Formula; System; Theory; Remark; Result
gaseous SbCl2(OiPr); name: dichloro(isopropoxo)antimony; G0W0@ωB97X-D3(BJ)//ωB97X-D3(BJ); not checked against measurements; "binding energy of occupied level 14, counted from the highest, with levels of like energy grouped 16.2 eV; binding energy of occupied level 15, counted from the highest, with levels of like energy grouped 18.4 eV; binding energy of occupied level 16, counted from the highest, with levels of like energy grouped 19.7 eV; binding energy of occupied level 17, counted from the highest, with levels of like energy grouped 22.6 eV; binding energy of occupied level 18, counted from the highest, with levels of like energy grouped 24.6 eV; binding energy of occupied level 19, counted from the highest, with levels of like energy grouped 24.7 eV"
gaseous GaH3(py); name: trihydrido(pyridine)gallium; G0W0@ωB97X-D3(BJ)//ωB97X-D3(BJ); not checked against measurements; "binding energy of occupied level 14, counted from the highest, with levels of like energy grouped 24.5 eV; binding energy of occupied level 15, counted from the highest, with levels of like energy grouped 25.2 eV; binding energy of occupied level 16, counted from the highest, with levels of like energy grouped 26.2 eV; binding energy of occupied level 17, counted from the highest, with levels of like energy grouped 30.2 eV"
gaseous ZnCl(NEtMe); name: chloro(ethylmethylamido)zinc; G0W0@ωB97X-D3(BJ)//ωB97X-D3(BJ); not checked against measurements; "binding energy of occupied level 14, counted from the highest, with levels of like energy grouped 17.7 eV; binding energy of occupied level 15, counted from the highest, with levels of like energy grouped 19.9 eV; binding energy of occupied level 16, counted from the highest, with levels of like energy grouped 21.6 eV; binding energy of occupied level 17, counted from the highest, with levels of like energy grouped 24.3 eV; binding energy of occupied level 18, counted from the highest, with levels of like energy grouped 24.3 eV; binding energy of occupied level 19, counted from the highest, with levels of like energy grouped 27.4 eV"